DFT results

trigonal Mg2Cu4S3Se3 in P3m1 / PET-MAD-S 1.6 (machine-learned potential) / formation energy -0.60 eV/atom
InGaN2 in Cm / DFT-LDA / formation energy -0.59 eV/atom
Hf2Zr3N5 in R-3m / PET-OMAD-S (machine-learned potential) / formation energy -1.97 eV/atom
hexagonal HfCo6Ge3Si3 in P-6m2 / PET-OMat-S (machine-learned potential) / formation energy -0.47 eV/atom
hexagonal V4ZnPbC2 in P-6m2 / MACE-MPA-0 (machine-learned potential) / formation energy -0.26 eV/atom
CaPt5 in P6/mmm / GGA-PBE / formation energy -0.50 eV/atom
HgBi2 in Fmmm / MACE-MPA-0 (machine-learned potential) / formation energy 0.03 eV/atom
Hf3Ti2Si3 in P63/mcm / DFT-LDA (remark: doubtful: it includes the strain energy of another functional's geometry) / formation energy -0.88 eV/atom
monoclinic InBAl2Sb4 in Pm / PET-OMat-S+D3(BJ) (machine-learned potential) / formation energy 0.16 eV/atom
monoclinic Y3Sc4InN8 in Pm / PW91 (remark: doubtful: it includes the strain energy of another functional's geometry) / formation energy -1.57 eV/atom
monoclinic Pb2Ge2SSe7 in Cm / rev-vdW-DF2 / formation energy -0.19 eV/atom
ZrTi2GeO8 in P-1 / r2SCAN+rVV10 (remark: doubtful: it includes the strain energy of another functional's geometry) / formation energy -3.07 eV/atom
tetragonal GdNi2B2C in I4/mmm / PET-OMat-S (machine-learned potential) / formation energy -0.52 eV/atom
trigonal InAlPAs in P3m1 / PET-OMAD-S (machine-learned potential) / formation energy -0.33 eV/atom
rhombohedral ZnIn5 in R32 / GGA-PBEsol / formation energy 0.08 eV/atom
orthorhombic SrPbHf2O6 in Amm2 / GGA-PBEsol / formation energy -3.06 eV/atom
MoReS3Se in P3m1 / DFT-LDA (remark: doubtful: it includes the strain energy of another functional's geometry) / formation energy -0.68 eV/atom
Cd5ZnS5Se in P3m1 / PET-OMAD-S (machine-learned potential) / formation energy -0.63 eV/atom
orthorhombic HfMoSi4 in F222 / GGA-PBE (remark: doubtful: it includes the strain energy of another functional's geometry) / formation energy -0.42 eV/atom
anatase-type ZrO2 / WC / formation energy -3.62 eV/atom; vs observed: ZrO2 (monoclinic, P21/c): formation enthalpy -258.1 kcal/mol
monoclinic HfSi3O8 in P2/m / MACE-MPA-0 (machine-learned potential) / formation energy -2.90 eV/atom
orthorhombic Pd2RuPtSi8 in Pmm2 / GGA-PBEsol (remark: doubtful: it includes the strain energy of another functional's geometry) / formation energy -0.40 eV/atom
monoclinic GeSi3C3Sn in Pm / GGA-PBE (remark: doubtful: it includes the strain energy of another functional's geometry) / formation energy 0.46 eV/atom
cubic SrMgHfTiO6 in F-43m / GGA-PBEsol / formation energy -2.94 eV/atom
Li2SbNbO6 in R-3 / GGA-PBEsol / formation energy -2.16 eV/atom
tetragonal perovskite PbTiO3 / DFT-LDA (remark: doubtful: it includes the strain energy of another functional's geometry) / formation energy -2.60 eV/atom; vs observed: formation enthalpy -286.5 kcal/mol (distorted CaTiO3 type, 298 K)
cubic BaZrO3 in Pm-3m, started as P4mm / SevenNet-0 (machine-learned potential) / formation energy -3.27 eV/atom; vs observed: formation enthalpy -1779.5 kJ/mol (298 K)
tetragonal YIn2BN4 in I4/mmm / PET-OMAD-S (machine-learned potential) / formation energy -0.10 eV/atom
cubic NbNiSi in F-43m / revPBE / formation energy -0.38 eV/atom
B3ScAl2N6 in P31m / GGA-PBEsol / formation energy -0.97 eV/atom
monoclinic Mo2Pt4NiSi5 in Pm / DFT-LDA (remark: doubtful: it includes the strain energy of another functional's geometry) / formation energy -0.49 eV/atom
orthorhombic La4Mn3FeSi4 in Pmm2 / PET-OMat-S (machine-learned potential) / formation energy -0.53 eV/atom